| Compound | Space group | System | lab value | Functional | Calculated Eg [eV] |
|---|---|---|---|---|---|
| ordered GaP0.25As0.5Sb0.25 | R3m | - | - | M08-HX | 2.94 |
| A15 GeV3 | - | +2.4% uniaxial strain along [110], other dimensions held | unstrained GeV3 (A15, Pm-3n): band gap 0 eV (a metal, no gap) | HISS | 0.00 |